DFT results

Formula	Space group	Functional	Remark	Result
tetragonal NbCoNi2	P4/mmm	r²SCAN	-	volume per atom 12 Å^3/atom
tetragonal Pd8Ga	I4/mmm	r²SCAN	-	4d-projected local density of states at the Fermi level per eV per palladium atom 0.77; 4s-projected local density of states at the Fermi level per eV per gallium atom 0.099; 4p-projected local density of states at the Fermi level per eV per gallium atom 0.15
tetragonal Fe2Ni5Al	I4/mmm	r²SCAN	-	ε1 at 633 nm -6.5; optical dielectric constant (imaginary part, 633 nm) 25
hexagonal Ti4Ga3	P6/mmm	r²SCAN	-	volume-normalised absorption cross-section of a small spherical particle in water over 400–700 nm 16 μm²/μm³; volume-normalised absorption cross-section of a small spherical particle in water over 700–1350 nm 4.9 μm²/μm³
YCo3Si2	P6/mmm	r²SCAN	-	imaginary dielectric function ε2 (interband only) at 0.5 eV 76; imaginary dielectric function ε2 (interband only) at 0.75 eV 30; imaginary dielectric function ε2 (interband only) at 1 eV 28; imaginary dielectric function ε2 (interband only) at 1.25 eV 20; imaginary dielectric function ε2 (interband only) at 1.5 eV 17; imaginary dielectric function ε2 (interband only) at 2 eV 13
rhombohedral La2H4Po	R-3m	r²SCAN	-	effective mass of holes in the a–b plane 1.2 mₑ; hole effective mass along [001] 3.4 mₑ
Rb3Li2GaF9	P-3m1	r²SCAN	-	net magnetization 0.1 μB per atom
UPb3	Pm-3m	r²SCAN	-	size of the spin moment per uranium atom with spin-orbit interaction included 2.58 Bohr magnetons
trigonal CsGe2VBr8	P-3	HSE06	-	size of the largest magnetic moment inside any vanadium atomic sphere 1.83 Bohr magnetons
rhombohedral ordered SnAs0.5P0.5	R-3m	r²SCAN	metallic, and in good metals electrons carry most of the heat	bulk modulus divided by modulus of rigidity 1.66; vl 4.68 km s⁻¹; speed of sound (transverse waves) 2.71 km s⁻¹; average sound velocity 3.00 km s⁻¹; Debye temperature 317 K; minimum lattice thermal conductivity κ_min 0.70 W/mK
Li2PtCl6	Pnnm	r²SCAN	-	number of 5d electrons per platinum atom in filled states 8.0; occupied Pt 5d band center relative to the valence band maximum -3.38 eV; number of 3p electrons per chlorine atom in filled states 5.4; occupied Cl 3p band center relative to the valence band maximum -1.89 eV
cubic CuMn4S8	F-43m	r2SCAN + spin-orbit coupling	-	orbital contribution to the Cu magnetic moment with spins oriented along the a axis 0.011 Bohr magnetons
monoclinic ordered CoTe0.5Se1.5	C2/m	r2SCAN+rVV10	-	ħω_p (intraband, unscreened) 3.42 eV; lowest principal unscreened plasma frequency 2.35 eV; lowest plasmon energy 20.85 eV; solar absorptance at zero transmittance 45 %; visible light transmittance of a 10 nm film 26 %; bandwidth of hyperbolic dispersion 0.00 eV
orthorhombic ordered Hg0.25Zn0.75Se	Pmn21	r2SCAN+rVV10	-	band gap pressure coefficient 48.8 meV/GPa; calculated bandgap volume deformation potential αV -3.10 eV; calculated logarithmic volume derivative of the minimum direct bandgap -3.10 eV; K 63.6 GPa
orthorhombic Tl3US4	Cmmm	r2SCAN+rVV10	-	conduction-band effective mass 7.80 mₑ
monoclinic Ba2PtAuZn	P21/m	r²SCAN	-	number of 5p electrons per barium atom in filled states 6.0; Ba 5p-band center vs. EF (occupied states) -14.00 eV; number of 5d electrons per platinum atom in filled states 9.5; Pt 5d-band center vs. EF (occupied states) -2.82 eV; number of 5d electrons per gold atom in filled states 9.8; Au 5d-band center vs. EF (occupied states) -4.57 eV
NaTi2O4	Pnma	r2SCAN+U	-	shortest Ti–O bond length 1.94 Å; shortest Na–O bond length 2.38 Å
monoclinic CaPtSn2	P21/m	r²SCAN	-	reflectance trough wavelength 650 nm; reflectance R(λ_dip) 43 %
monoclinic La5YCo3	C2/m	r²SCAN	-	volume per atom 30 Å^3/atom
ZnRhF7	Imma	r²SCAN	-	number of 3d electrons per zinc atom in filled states 9.9; occupied Zn 3d band center relative to the valence band maximum -3.35 eV; number of 4d electrons per rhodium atom in filled states 6.3; occupied Rh 4d band center relative to the valence band maximum -4.48 eV; number of 2p electrons per fluorine atom in filled states 5.5; occupied F 2p band center relative to the valence band maximum -3.20 eV
monoclinic SrPtSn2	P21/m	r²SCAN	-	ħω_p (intraband, unscreened) 4.40 eV; lowest principal unscreened plasma frequency 3.45 eV; lowest plasmon energy 12.11 eV; solar absorptance at zero transmittance 46 %; visible light transmittance of a 10 nm film 32 %; bandwidth of hyperbolic dispersion 0.00 eV
triclinic C11H8AgN3O3S	P-1	r2SCAN+rVV10 shifted to the HSE06 gap	-	long-wavelength index of refraction 1.81; electronic dielectric constant 3.28; refractive index at a wavelength of 589 nm 1.86; birefringence in the long-wavelength limit 0.352; birefringence Δn at 589 nm 0.389; reciprocal dispersive power 26
tetragonal KLi2CuI4	I-42m	r2SCAN+rVV10	-	number of 3p electrons per potassium atom in filled states 6.0; occupied K 3p band center relative to the valence band maximum -13.80 eV; number of 3d electrons per copper atom in filled states 9.9; occupied Cu 3d band center relative to the valence band maximum -0.67 eV; number of 5p electrons per iodine atom in filled states 5.6; occupied I 5p band center relative to the valence band maximum -2.56 eV
tetragonal Nb2MnFe5B2	P4/mbm	r²SCAN	-	Mn NQCC (absolute value) 8.41 MHz; highest pure quadrupole resonance frequency of manganese 2.30 MHz; EFG Vzz (B) -0.29 ×10²¹ V/m²; (Vxx − Vyy)/Vzz at the B site 0.28; B NQCC (absolute value) 0.282 MHz; highest pure quadrupole resonance frequency of boron 0.143 MHz
hexagonal Mg6IrIn2	P-62m	r²SCAN	-	11 component of the elastic stiffness tensor in Voigt notation 104 GPa; 12 component of the elastic stiffness tensor in Voigt notation 32.0 GPa; 13 component of the elastic stiffness tensor in Voigt notation 31.0 GPa; 33 component of the elastic stiffness tensor in Voigt notation 89.6 GPa; 44 component of the elastic stiffness tensor in Voigt notation 25.6 GPa
tetragonal Nb2CrIr9	P4/mmm	r²SCAN	-	Nb local moment 0.04 Bohr magnetons; Cr local moment 2.43 Bohr magnetons
Ba4CaZr5O15	P4/mmm	r²SCAN	-	energy separation between the two highest valence bands 0.00 eV
tetragonal Sc5SnS4	I4/m	r²SCAN	-	3d-projected local density of states at the Fermi level per eV per scandium atom 0.73; 5s-projected local density of states at the Fermi level per eV per tin atom 0.006; 5p-projected local density of states at the Fermi level per eV per tin atom 0.18; 3p-projected local density of states at the Fermi level per eV per sulfur atom 0.056
orthorhombic Zn9In3Ga2	Immm	r²SCAN	-	plasma frequency ωp 8.48 eV; Fermi velocity vF (rms) 11.9 ×10⁵ m/s; λ × ρ0 8.54 ×10⁻¹⁶ Ω m²; minimum plasma frequency 7.67 eV; plasma frequency along the direction where it is highest 9.03 eV; ρλ product along the best axis 7.80 ×10⁻¹⁶ Ω m²
Li3USn2Te6	C2/m	r2SCAN+rVV10	-	EFG Vzz (Sn) -0.87 ×10²¹ V/m²; (Vxx − Vyy)/Vzz at the Sn site 0.58
cubic LiMg2Ir	Fm-3m	r²SCAN	-	avg. Bader charge (Li) 0.84 e; avg. Bader charge (Mg) 1.50 e; avg. Bader charge (Ir) -3.83 e
tetragonal RbMnSe2	I-4m2	r2SCAN+rVV10	-	ρλ along the worst axis 110 ×10⁻¹⁶ Ω m²; transport spin polarization 100 %